When fluorite-type titanium dihydride (-1% equibiaxial strain in (001)) is calculated with DFT-r2SCAN, the in-plane ρ_0 × λ (⊥ c) is 13.43 10⁻¹⁶ Ω m², the ρ_0 × λ (∥ c) is 12.52 10⁻¹⁶ Ω m², the strain energy is -1.492 meV/atom and the average in-plane stress (tensile positive) is 1.727 GPa.

We ran DFT (LDA) on intermetallic PtAg [P4/mmm] (with the lattice vectors of PtZn) and found that its in-plane ρ_0 × λ (⊥ c) is 6.636 10⁻¹⁶ Ω m² and its ρ_0 × λ (∥ c) is 7.678 10⁻¹⁶ Ω m².

When Ge2O [P-3m1] is calculated with DFT-r2SCAN (remark: doubtful: it relaxed to a cell whose proportions differ from the given one's by over 8%), the in-plane ρ_0 × λ (⊥ c) is 6.644 10⁻¹⁶ Ω m² and the ρ_0 × λ (∥ c) is 18.68 10⁻¹⁶ Ω m².

We ran DFT-PBEsol on ZrTaC2 [P4/mmm] and found that its in-plane ρ_0 × λ (⊥ c) is 10.02 10⁻¹⁶ Ω m² and its ρ_0 × λ (∥ c) is 9.336 10⁻¹⁶ Ω m².

When iridium (Ir) (+3.6% uniaxial deformation along [001], cell otherwise fixed) is calculated with AM05, the in-plane ρ_0 × λ (⊥ c) is 3.876 10⁻¹⁶ Ω m² and the ρ_0 × λ (∥ c) is 3.588 10⁻¹⁶ Ω m².

We ran DFT-r2SCAN on face-centered cubic titanium ((111) plane strained biaxially by +1.6%, remaining dimensions unchanged) and found that its in-plane ρ_0 × λ (⊥ c) is 6.144 10⁻¹⁶ Ω m², its ρ_0 × λ (∥ c) is 6.349 10⁻¹⁶ Ω m², its strain energy is 7.338 meV/atom and its average in-plane stress (tensile positive) is 4.035 GPa.

We ran DFT-PBEsol on tantalum metal (Ta) [Im-3m] (+1% equibiaxial strain in (001)) and found that its in-plane ρ_0 × λ (⊥ c) is 4.238 10⁻¹⁶ Ω m², its ρ_0 × λ (∥ c) is 4.022 10⁻¹⁶ Ω m², its strain energy is 2.848 meV/atom and its average in-plane stress (tensile positive) is 2.571 GPa.

When indium metal (In) [I4/mmm] (0.5 GPa) is calculated with DFT-r2SCAN, the in-plane ρ_0 × λ (⊥ c) is 6.708 10⁻¹⁶ Ω m² and the ρ_0 × λ (∥ c) is 7.642 10⁻¹⁶ Ω m².

We ran LDA (VWN) on hcp elemental silver and found that its in-plane ρ_0 × λ (⊥ c) is 7.979 10⁻¹⁶ Ω m² and its ρ_0 × λ (∥ c) is 8.720 10⁻¹⁶ Ω m².

We ran DFT-PBEsol on NbVC2 [P3m1] (on the lattice of NbSiC2) and found that its in-plane ρ_0 × λ (⊥ c) is 11.39 10⁻¹⁶ Ω m² and its ρ_0 × λ (∥ c) is 4.860 10⁻¹⁶ Ω m².

We ran vdW-DF-cx on Rb [Im-3m] (+0.8% biaxial strain in the (111) plane) and found that its in-plane ρ_0 × λ (⊥ c) is 21.95 10⁻¹⁶ Ω m², its ρ_0 × λ (∥ c) is 22.14 10⁻¹⁶ Ω m², its strain energy is 0.229 meV/atom and its average in-plane stress (tensile positive) is 0.082 GPa.

When dibarium nitride (Ba2N) [R-3m] (1 GPa) is calculated with DFT-PBEsol, the in-plane ρ_0 × λ (⊥ c) is 20.75 10⁻¹⁶ Ω m² and the ρ_0 × λ (∥ c) is 63.25 10⁻¹⁶ Ω m².

When TaZr2C2N [P3m1] is calculated with DFT-PBEsol, the in-plane ρ_0 × λ (⊥ c) is 10.59 10⁻¹⁶ Ω m², the ρ_0 × λ (∥ c) is 13.36 10⁻¹⁶ Ω m², the Poisson's ratio (Hill) is 0.227, the longitudinal acoustic velocity (polycrystalline average) is 7.421 km/s, the aggregate shear-wave velocity V_S is 4.412 km/s and the Debye temperature derived from elastic moduli is 637.9 K.

We ran DFT-PBE on AuGa2 [Fm-3m] (+3% biaxial strain in the (001) plane) and found that its in-plane ρ_0 × λ (⊥ c) is 9.422 10⁻¹⁶ Ω m² and its ρ_0 × λ (∥ c) is 12.09 10⁻¹⁶ Ω m².

We ran DFT-PBE on AlB2-type yttrium diboride ((0001) plane strained biaxially by -3.6%, remaining dimensions unchanged) and found that its in-plane ρ_0 × λ (⊥ c) is 9.021 10⁻¹⁶ Ω m², its ρ_0 × λ (∥ c) is 13.77 10⁻¹⁶ Ω m², its strain energy is 43.78 meV/atom and its average in-plane stress (tensile positive) is -17.14 GPa.

When V [Im-3m] (+1.5% uniaxial strain along [001]) is calculated with DFT-PBEsol, the in-plane ρ_0 × λ (⊥ c) is 3.376 10⁻¹⁶ Ω m², the ρ_0 × λ (∥ c) is 3.437 10⁻¹⁶ Ω m², the strain energy is 1.249 meV/atom and the tension-positive uniaxial stress is 2.391 GPa.

We ran DFT-PBEsol on L12 MgAg3 [Pm-3m] (-1.6% equibiaxial strain in (001)) and found that its in-plane ρ_0 × λ (⊥ c) is 8.624 10⁻¹⁶ Ω m², its ρ_0 × λ (∥ c) is 8.124 10⁻¹⁶ Ω m² and its average in-plane stress (tensile positive) is -1.152 GPa.

When rock-salt LaSe [Fm-3m] (+1.5% biaxial strain in the (001) plane, other dimensions held) is calculated with DFT-r2SCAN, the in-plane ρ_0 × λ (⊥ c) is 12.41 10⁻¹⁶ Ω m² and the ρ_0 × λ (∥ c) is 11.50 10⁻¹⁶ Ω m².

When AlB2-type NbB2 [P6/mmm] is calculated with DFT-PBEsol, the in-plane ρ_0 × λ (⊥ c) is 6.196 10⁻¹⁶ Ω m² and the ρ_0 × λ (∥ c) is 5.831 10⁻¹⁶ Ω m².

When NiAs-type PtSn is calculated with DFT-r2SCAN, the in-plane ρ_0 × λ (⊥ c) is 8.575 10⁻¹⁶ Ω m² and the ρ_0 × λ (∥ c) is 16.09 10⁻¹⁶ Ω m².

When rock-salt niobium(IV) carbide (+1.6% equibiaxial strain in (001)) is calculated with DFT-r2SCAN, the in-plane ρ_0 × λ (⊥ c) is 7.292 10⁻¹⁶ Ω m², the ρ_0 × λ (∥ c) is 7.179 10⁻¹⁶ Ω m², the strain energy is 11.84 meV/atom and the average in-plane stress (tensile positive) is 10.32 GPa.

We ran DFT-PBEsol on diplatinum silicide (Pt2Si) [I4/mmm] (6 GPa) and found that its in-plane ρ_0 × λ (⊥ c) is 17.22 10⁻¹⁶ Ω m² and its ρ_0 × λ (∥ c) is 6.086 10⁻¹⁶ Ω m².

We ran optB88-vdW on L10 titanium monoaluminide (-3% equibiaxial strain in (001)) and found that its in-plane ρ_0 × λ (⊥ c) is 7.801 10⁻¹⁶ Ω m², its ρ_0 × λ (∥ c) is 9.150 10⁻¹⁶ Ω m² and its average in-plane stress (tensile positive) is -5.595 GPa.

When intermetallic Ti2Li [I4/mmm] is calculated with DFT-PBE, the in-plane ρ_0 × λ (⊥ c) is 16.70 10⁻¹⁶ Ω m² and the ρ_0 × λ (∥ c) is 13.01 10⁻¹⁶ Ω m².

We ran DFT-PBEsol on hcp Mg [P63/mmc] (at 2 GPa) and found that its in-plane ρ_0 × λ (⊥ c) is 9.759 10⁻¹⁶ Ω m² and its ρ_0 × λ (∥ c) is 9.104 10⁻¹⁶ Ω m².

We ran DFT-r2SCAN on rock-salt TiN [Fm-3m] (-2% uniaxial strain along [111]) and found that its in-plane ρ_0 × λ (⊥ c) is 6.086 10⁻¹⁶ Ω m², its ρ_0 × λ (∥ c) is 5.776 10⁻¹⁶ Ω m², its strain energy is 5.311 meV/atom and its tension-positive uniaxial stress is -9.113 GPa.

We ran DFT-PBEsol on ordered Zr0.5Hf0.5N [P-6m2] and found that its in-plane ρ_0 × λ (⊥ c) is 27.18 10⁻¹⁶ Ω m², its ρ_0 × λ (∥ c) is 6.445 10⁻¹⁶ Ω m², its Poisson's ratio (Hill) is 0.250, its longitudinal acoustic velocity (polycrystalline average) is 6.770 km/s, its aggregate shear-wave velocity V_S is 3.907 km/s and its Debye temperature derived from elastic moduli is 570.5 K.

When hcp scandium [P63/mmc] is calculated with DFT-r2SCAN, the in-plane ρ_0 × λ (⊥ c) is 15.04 10⁻¹⁶ Ω m² and the ρ_0 × λ (∥ c) is 5.122 10⁻¹⁶ Ω m².

We ran DFT-r2SCAN on delta-tungsten mononitride [P-6m2] and found that its in-plane ρ_0 × λ (⊥ c) is 5.334 10⁻¹⁶ Ω m² and its ρ_0 × λ (∥ c) is 5.029 10⁻¹⁶ Ω m².

We ran DFT-r2SCAN on YAg2B2C [I4/mmm] and found that its in-plane ρ_0 × λ (⊥ c) is 14.70 10⁻¹⁶ Ω m², its ρ_0 × λ (∥ c) is 16.07 10⁻¹⁶ Ω m², its Poisson's ratio (Hill) is 0.330, its longitudinal acoustic velocity (polycrystalline average) is 5.539 km/s, its aggregate shear-wave velocity V_S is 2.789 km/s and its Debye temperature derived from elastic moduli is 388.8 K.

In experiments on Y (P63/mmc), the Poisson's ratio is 0.24 (polycrystal, 298 K), the longitudinal speed of sound is 4280 m/s (α), the transverse speed of sound is 2.38 km/s (293 K) and the Debye temperature is 214 K (hexagonal). When hcp Y [P63/mmc] is calculated with DFT-r2SCAN, the in-plane ρ_0 × λ (⊥ c) is 16.44 10⁻¹⁶ Ω m², the ρ_0 × λ (∥ c) is 6.336 10⁻¹⁶ Ω m², the Poisson's ratio (Hill) is 0.246, the longitudinal acoustic velocity (polycrystalline average) is 4.086 km/s, the aggregate shear-wave velocity V_S is 2.371 km/s and the Debye temperature derived from elastic moduli is 243.1 K.

When intermetallic Ti2Ag [I4/mmm] ((001) plane strained biaxially by +3%, remaining dimensions unchanged) is calculated with DFT-r2SCAN, the in-plane ρ_0 × λ (⊥ c) is 19.46 10⁻¹⁶ Ω m², the ρ_0 × λ (∥ c) is 12.61 10⁻¹⁶ Ω m², the strain energy is 22.35 meV/atom and the average in-plane stress (tensile positive) is 6.673 GPa.